Calculations on BaPb2O3 in Immm with DFT-LDA (remark: doubtful) yield a mean electronic relative permittivity of 8.892 and a long-wavelength refractive index (mean over directions) of 2.982. With r2SCAN meta-GGA, we obtain for strontium orthogermanate (Sr2GeO4) in P2_1/m a shortest distance from Sr to another atom of 2.466 Å. With DFT (PBEsol), we obtain for Cu2CdGeTe4 in I-42m a volume of 28.0 Å³ per atom. Calculations on Ag4Cu4Bi3Sb in P-43m with r²SCAN+rVV10 yield a density of states within about 0.4 eV of the Fermi level of 0.356 states/eV per atom. Calculations on Al2CTe in I-42d with PET-OMAD-S (machine-learned potential) yield a bulk modulus of 94 GPa. With rVV10, we obtain for MnSe2 in P-3m1 (on the lattice of MnS2) (remark: without LO-TO splitting) a highest zone-center phonon frequency of 299 cm⁻¹. With r2SCAN meta-GGA, we obtain for CuAg2Sn in I4/mmm a volume of 17.3 Å³ per atom. With PBEsol+DMFT, we obtain for Nb2V2CN3 in Pm a largest lasting moment of a d shell in the paramagnet of 0.427 μB, a largest instantaneous moment of a d shell of 1.805 μB and a mass enhancement of the quasiparticles of 1.391. Calculations on BiP3 in R3 with HSE06 hybrid DFT yield a theoretical smallest direct gap of 1.163 eV. With HSE06 hybrid DFT, we obtain for Ba3Mg2Cu2P4 in P-3m1 (remark: without LO-TO splitting) a highest zone-center phonon frequency of 348 cm⁻¹. With DFT (PBEsol), we obtain for Ba2CaGeTe4 in P2/m a volume of 34.9 Å³ per atom. With r2SCAN meta-GGA, we obtain for Rb2AcYTeS3 in Pm a mean electronic relative permittivity of 4.574 and a long-wavelength refractive index (mean over directions) of 2.139.